DFT-PBEsol run on HoCo3B2 (P6/mmm), +1.5% uniaxial strain along [11-20] (remark: doubtful) finished: lattice constant c = 2.940 angstrom, maximum first-shell B–neighbour separation r_max = 2.057 angstrom, average strain perpendicular to the loading direction = -0.426 % [measured: unstrained HoCo3B2 (P6/mmm): c = 3.026 Å (298 K)]